Q: What does DFT (LDA) give for La3In2 in Immm?
A: The calculated band gap is 0.0 eV.

Q: What does DFT (LDA) give for SrMgSn in Pnma?
A: The calculated band gap is 0.0 eV.

Q: What does vdW-DF3-opt2 give for KTlPdCl3Br in Pm?
A: The calculated band gap is 1.0 eV.

Q: What does r2SCAN+rVV10 give for Ag2Al2SSe3 in C2 ([100] axis strained uniaxially by +3.6%)?
A: The calculated band gap is 1.9 eV.

Q: What does B3LYP give for Li2MgCl4 in Cmmm?
A: The calculated band gap is 7.7 eV.

Q: What does r2SCAN-L give for CaAl2O4 in P2_1/m ([100] axis strained uniaxially by +1.2%)?
A: The calculated band gap is 5.4 eV.

Q: What does GW (G0W0@PBEsol) give for Ag2InAlS2Se2 in P1?
A: The calculated band gap is 1.7 eV.

Task: estimate the r2SCAN+D3(BJ) result for NaAlAsH in P6_3mc.
Answer: calculated band gap 2.5 eV

Q: What does GW (G0W0@HSE06) give for Ga2SnS in I-42d?
A: The calculated band gap is 1.1 eV.

Task: estimate the DFT-HSE06 result for Sr2Ag2AsPO8 in Amm2 ([010] axis strained uniaxially by +1%).
Answer: calculated band gap 3.4 eV

Task: estimate the DFT-HSE06 result for MgScCu4 in F-43m ([111] axis strained uniaxially by -1%).
Answer: calculated band gap 0.0 eV

Q: What does HSE12s give for Y3Sc2Al2N7 in I4/mmm?
A: The calculated band gap is 1.2 eV.

Task: estimate the DFT-HSE06 result for YLuInF7 in Amm2 (with the lattice vectors of LuScInF7).
Answer: calculated band gap 4.7 eV

Task: estimate the DFT-PBEsol result for NbMo in Pm-3m.
Answer: calculated band gap 0.0 eV

Q: What does DFT-HSE06 give for InAsO4 in Cmcm?
A: The calculated band gap is 3.5 eV.

Task: estimate the DFT-HSE06 result for beta-BeO ([110] axis strained uniaxially by -1%).
Answer: calculated band gap 9.2 eV
When unstrained BeO (P63mc) is measured, the band gap is 10.5 eV.

Task: estimate the DFT-HSE06 result for B4P3Sb in Amm2 (uniaxially strained by +1.5% along [001], zero transverse strain).
Answer: calculated band gap 1.0 eV

Q: What does DFT-HSE06 give for V3Nb3Pt2 in Pmm2 (with the lattice vectors of Ta3Nb3Pt2)?
A: The calculated band gap is 0.0 eV.

Task: estimate the DFT-r2SCAN result for MgZn5S4Te2 in P3m1.
Answer: calculated band gap 0.8 eV

Q: What does DFT-HSE06 give for BaTa2O6 in C2/m?
A: The calculated band gap is 5.6 eV.
Experimentally, BaTa2O6 (orthorhombic) has a band gap of 4.1 eV.

Task: estimate the HSEsol result for Ta2PtPd in Cmmm ((001)-plane biaxial strain: +1.5%).
Answer: calculated band gap 0.0 eV

Q: What does DFT-HSE06 give for SrCaAuGa in R3m?
A: The calculated band gap is 0.0 eV.

Task: estimate the DFT-r2SCAN result for Mo2Al3 in C2/m.
Answer: calculated band gap 0.0 eV

Q: What does HISS give for Zr2Pt2S2Te5Se in Cm?
A: The calculated band gap is 0.0 eV.